First-principles data

We ran r²SCAN+rVV10 on SnHgS2 (R3m) (on the lattice of PbHgS2) and found that its m_e* is 0.27 m_0.
When HfZrTi2O8 (C222) (+2% biaxial strain in the (100) plane, other dimensions held) is calculated with GLLB-SC (remark: doubtful), the directional harmonic mean hole mass ⟨1/m_h*⟩⁻¹ is 3.453 m_0.
When SiGe2Sb4 (P21/m) is calculated with DFT-PBEsol, the N(E) within ~0.4 eV of E_F is 0.343 states/eV per atom.
We ran PET-OMat-S (machine-learned potential) on tetragonal SnPb₄Ge₅ (I4̄) and found that its volume per atom is 33 A^3/atom.